First-principles data

| Formula | System | Functional | Remark | Lower limit of log10 of the uptake rate on Mo(110) over that on Ta2O5 (250 °C) | Lower limit of log10 of the uptake rate on Mo(110) over that on Ta2O5 (350 °C) | Upper limit of log10 of the uptake rate on Mo(110) over that on Ta2O5 (250 °C) | Upper limit of log10 of the uptake rate on Mo(110) over that on Ta2O5 (350 °C) |
|---|---|---|---|---|---|---|---|
| pristine Mo(110) compared to a-Ta₂O₅ with a surface OH density of 4.7 per nm² | initial uptake of Mo(C6H6)2 with no inhibitor, precursor at 10 Pa | transition-state theory on rev-vdW-DF2//r2SCAN+rVV10 (no better than guessing on published processes) | this method missed its lab check on sticking probabilities; first steps on ideal surfaces, not a film's selectivity; one patch of a glass that a learned potential made; the limits are for a further step that takes 1 s or no time; the slab has a lower form; this approach missed its lab check on selectivity; uptake on Mo(110) may be too high; uptake on Ta2O5 may be too low | 7.4 | 7.0 | 9.5 | 10.9 |